{"compound": "a free-standing (010) film of 6 cation layers cut from polar orthorhombic (Pca21) Hf0.5Zr0.5O2", "system": "polar axis c, Hf and Zr in alternate planes, with 1 HCl taken up on each face per 27 Å² cell", "method": "r²SCAN+rVV10", "remark": "the same calculation in HSE06 missed its lab check; sensitive to the arrangement of H; the k-mesh can miss a band edge", "ionization energy from the bulk VBM averaged over both surfaces [eV]": 8.27}
{"compound": "unsupported (011) nanosheet comprising 8 cationic layers of orthorhombic Pca21-ZrO₂", "system": "polarization along c, 1 OH⁻ adsorbed on the positive surface and 1 H⁺ on the negative surface per 38 Å² cell", "method": "one-shot HSE06 on r²SCAN+rVV10 orbitals and geometries", "remark": "this method missed its lab check; sensitive to the arrangement of H; the k-mesh can miss a band edge", "ionisation energy from the bulk band edge (polarisation's positive face) [eV]": 8.01, "ionisation potential from the bulk valence band maximum at the negatively polarised face [eV]": 6.87}